Formula & System & Theory & Remark & Result \\
\hline
film of MgGeAs$_{2}$ (001) on MgSiAs$_{2}$ (001), lattice match 2 & - & r²SCAN+rVV10 with HSE06 band edges & not checked against measurements & E$_{v}$(MgGeAs$_{2}$) - E$_{v}$(MgSiAs$_{2}$) 0.19 eV; E$_{c}$(MgGeAs$_{2}$) - E$_{c}$(MgSiAs$_{2}$) -0.05 eV \\
interface between largely disordered Mg$_{3}$Nb and a-Al$_{2}$O$_{3}$, with 4.5 interfacial O atoms per nm² & - & r2SCAN & a learned potential made the glass; this method failed its lab check & eWF 3.383 eV \\
hexagonal ZnS (0001)A [4H polytype]/cubic C (111) junction & - & r²SCAN+rVV10 & - & minimum distance across the interface d$_{min}$ 1.90 Å \\
Pmn21 Te2SO7(010) on P-4m2 CdZnTe2(001) [zincblende (100)] & - & r²SCAN+rVV10 with HSE06 band edges & - & E$_{v}$(Te$_{2}$SO$_{7}$) - E$_{v}$(CdZnTe$_{2}$) -4.36 eV; E$_{c}$(Te$_{2}$SO$_{7}$) - E$_{c}$(CdZnTe$_{2}$) -1.07 eV \\
Ta (100)/t-HfO$_{2}$ (001) interface & - & r²SCAN+rVV10 with HSE06 band edges & this method failed a lab check: a barrier's change between two metals on one substrate & n-type Schottky barrier height 1.78 eV; p-type Schottky barrier height 4.53 eV \\
Ni$_{3}$N (0001)/Ca$_{4}$As$_{2}$O (101) junction & - & r²SCAN+rVV10 & this method failed a lab check: work of separation & interfacial work of separation 2.00 J m-2 \\
Se in place of Si at the interface of C49-TiSi2(131) on Si(111) & 1.3×10¹⁴ per cm² & r2SCAN & a nearly equal site gives another shift; an idealized interface; this method failed its lab check & n-SBH shift relative to the undoped interface -0.37 eV \\
Be (10$\bar{1}$0)/CaIr$_{2}$P$_{2}$ (10$\bar{1}$0) junction & - & r²SCAN+rVV10 & - & minimum distance across the interface d$_{min}$ 2.18 Å; interfacial dipole 1.02 eV \\